When the (101) surface of SiTe2 (I41/a) is calculated with r²SCAN+rVV10 (remark: perhaps lowered by a distortion), the surface energy per unit area is 0.2 J/m².

We ran r²SCAN+U on Cr3Sb5O16 (C2/c, monoclinic) and found that its formation enthalpy is -1.9 eV/atom.

When NaMg4Nb4WRu2 (P4/mmm, tetragonal) is calculated with r²SCAN, the calculated density is 6.33 g cm⁻³, the energy above the lowest-energy combination of other phases is 32 meV/atom, the atomization energy per atom is 4.63 eV/atom and the DOS at EF is 0.58 per eV per atom.

We ran r²SCAN+rVV10 on Nb6Sb3Te11 (R3m, rhombohedral) and found that its calculated density is 8.03 g cm⁻³, its atomization energy per atom is 4.31 eV/atom and its DOS at EF is 0.269 per eV per atom.

When Cu16AlB15OSe31 (P1, triclinic) is calculated with r²SCANh, the average volume per atom is 17 Å^3/atom.

We ran HSE on CuMgBeAlS4 (Pc) and found that its calculated minimum direct band gap is 4.04 eV.

We ran r²SCAN+rVV10 on alpha-PbO2-type SnO2 and found that its magnetization M is 0.0 μ_B/atom.

When the (102) surface of ZnBeTe2 (I-42d) is calculated with RPBE (remark: on (102), O next to Be, H to Te), the RPBE energy barrier for dissociative chemisorption of H2O(g) is 0.03 eV, the ΔE‡(H2O* dissociation, RPBE) is 0.76 eV, the ETS for H2O dissociation in RPBE is 0.03 eV and the final-state energy EFS for H2O dissociation (adjacent fragments, RPBE) is -0.07 eV.

When Hg5Te4Se (R3m, rhombohedral) is calculated with r²SCAN+rVV10, the bulk modulus is 45 GPa.

When LiMgHf2B6 (P-3m1) is calculated with r²SCAN, the formation enthalpy is -0.7 eV/atom.

We ran r²SCAN on PaPd6Pb (P4/mmm, tetragonal) and found that its formation enthalpy is -0.6 eV/atom.

We ran HSE on Na9Li3BiNb3O16 (R3m) and found that its calculated minimum direct band gap is 3.88 eV.

When W3Se10 (C2, monoclinic) is calculated with r²SCAN+rVV10, the magnetization M is 0.0 μ_B/atom.

When Li3BaCaPN4 (Cc, monoclinic) is calculated with an optimally tuned hybrid (PBE-based, with a spin-orbit correction), the calculated lowest direct band gap minus fundamental band gap from the optimally tuned hybrid is 0.14 eV.

We ran r²SCAN on Ge2As2O7 (P-1) and found that its modulus of rigidity is 11 GPa and its Young's modulus of elasticity is 24 GPa.

We ran GGA-PBEsol on Ti2V9Se16 (P-1, triclinic) and found that its modulus of rigidity is 54 GPa and its Young's modulus of elasticity is 130 GPa.

When the (11-1) surface of Ni3Pt8Cu (C2/m) is calculated with r²SCAN, the r²SCAN adsorption energy of F is -0.16 eV.

We ran r²SCAN+U+rVV10 on CuV2O6 (Pbam, orthorhombic) and found that its formation enthalpy is -1.9 eV/atom.

When Cs2S3O10 (C2/c, monoclinic) is calculated with r²SCAN+rVV10, the calculated density is 3.34 g cm⁻³, the energy above the lowest-energy combination of other phases is 3 meV/atom and the atomization energy per atom is 4.31 eV/atom.

We ran r²SCAN+rVV10 on the LiAl5Sb4Te2(201) surface (C2, monoclinic) and found that its surface energy per unit area is 0.7 J/m².

When CsHfON (I212121, orthorhombic) is calculated with r²SCAN, the formation enthalpy is -2.0 eV/atom.

We ran r²SCAN+rVV10 on the (100) surface of Li2Cr2O7 (P21/c) (remark: about 0.4 eV less on a face of like energy) and found that its ionization potential (semilocal DFT) is 8.72 eV and its depth of the conduction band minimum below the vacuum level in semilocal DFT is 6.00 eV.

We ran G0W0 from r²SCAN (with r²SCAN's spin-orbit coupling added) on corundum-type In2O3 and found that its calculated G0W0+SOC direct band gap is 3.03 eV and its calculated G₀W₀+SOC gap difference Eg(direct) − Eg(fundamental) is 0.04 eV.

We ran PBE0 on ScAlF6 (Fm-3m, cubic) and found that its calculated minimum direct band gap is 10.00 eV and its calculated density is 2.77 g cm⁻³.

When MgIr (P63/mmc, hexagonal) is calculated with r²SCAN (remark: the magnetic order is undecided), the max. atomic moment is 0.38 Bohr magnetons, the magnetization is 0.13 T, the absolute value of the spin polarization at EF is 26 % and the energetic preference for ferromagnetism over the lowest-lying alternative ordering is 1 meV per magnetic atom.

We ran optB86b-vdW on Lu2I2Cl (C2/m, monoclinic) and found that its formation enthalpy is -1.3 eV/atom.

We ran LDA on the SmPt2Ge(201) surface (Pnma, orthorhombic) and found that its surface energy per unit area is 1.4 J/m².

When MgBe3S4 (Pmn21, orthorhombic) is calculated with a fit to the RPA's screening (on r²SCAN's bands), the inverse screening length is 1.29 Å⁻¹.

We ran r²SCAN+rVV10 on the TbBiTe(001) surface (P4/nmm, tetragonal) and found that its WF is 5.4 eV.

We ran HSE on SrCaBN2Cl (P21/m, monoclinic) and found that its calculated minimum direct band gap is 3.89 eV.

We ran r²SCAN on Zr4Co7Sn4 (R3m, rhombohedral) (remark: the magnetic order is undecided) and found that its max. atomic moment is 1.33 Bohr magnetons, its magnetization is 0.00 T, its absolute value of the spin polarization at EF is 0.00 % and its energetic preference for ferromagnetism over the lowest-lying alternative ordering is -4 meV per magnetic atom.

When the point defect V(O)^{0} in Ba2PdGeO6 (Fm-3m, cubic) is calculated with r²SCAN+rVV10, the net moment change per monovacancy (ΔM_vac) is 0.00 Bohr magnetons.